With WC, we obtain for the (110) facet of VTiO4 (Pmma, #51) (4.0 Å film) a workfunction of 4.18 eV. With AM05, we obtain for V7Ge (I4/mmm, #139) (remark: doubtful: it includes the strain energy of another functional's geometry) a formation energy from the elements of -0.13 eV/atom. With HSE06+D3(BJ), we obtain for the P_{S} defect (site 1 of 3) in Pt2HfS3Se3 (P3m1, #156) (1 in 12) (remark: doubtful) a total spin moment per cell of 0.500 μB and a maximum local spin moment of 0.073 μB. Calculations on the (010) facet of Rh3V2 (Immm, #71) (3.6 Å film) with MACE-MPA-0 (machine-learned potential) yield a surface formation energy of 2.04 J/m^2. With PBEsol, we obtain for PdCs2Se2 (Immm, #71) a computed energy gap of 0.82 eV. With OFR2, we obtain for In7Rh5 (I4mm, #107) a density of electronic states g(E) within roughly 0.4 eV on either side of the Fermi level of 0.597 states/eV per atom. With r2SCAN, we obtain for the (100) facet of NbTiGe2Si2 (C2, #5) (6.4 Å film) a workfunction of 4.27 eV. With HSEsol, we obtain for the (100) surface of MoSn5 (I4/mcm) (3.6 Å film) a density of electronic states g(E) within roughly 0.2 eV on either side of the Fermi level of 0.645 states/eV per atom.